Simulation summary

Compound & Symmetry & Case & Method & Remark & Electron band mass [m0] \\
\hline
RbAgF2 & R-3m & - & r2SCAN & - & 1.00 \\
TlAu3O6 & C2/m & - & MS-B86bl & - & 1.60 \\
ZrSHCl & R3m & 2D sheet, 2 monolayers & rev-vdW-DF2 & - & 2.67 \\
ThOPo & P4/nmm & 2D sheet, 2 monolayers & r²SCAN+D3(BJ) & - & 0.30 \\
Mg8Si3GeO16 & Pm & - & r2SCAN & - & 0.46 \\
ZnCd2In3P3Se3 & Cm & - & HSE06 & - & 0.10 \\
lutetium oxide bromide (LuOBr) & R-3m & 2D sheet, 2 monolayers & rVV10 & - & 0.94 \\
Mg3HfTi2N6 & C2/m & - & PBEsol & doubtful & 0.39 \\